Simulation summary

AlAs (F-43m) with Cd on 6.25% of the Al sites (1.4×10²¹ cm⁻³) (periodic array of neutral dopants, at the undoped r2SCAN lattice, no spin-orbit coupling) was studied in LAK on r2SCAN geometries (remark: not checked against measurements), where its computed band gap of the undoped host equals 2.167 eV.